Computed values

Q: What does DFT (PBEsol) give for In2 Nb1 Rh4 Ta3 (space group Amm2) ((010) biaxial strain, ε = -0.8%) (remark: without LO-TO splitting)?
A: The highest-frequency Γ mode without LO–TO splitting is 244 cm-1.

Task: estimate the rSCAN result for Bi1 O3 Sc1 (space group R3c).
Answer: calculated minimum direct energy gap 3.673 eV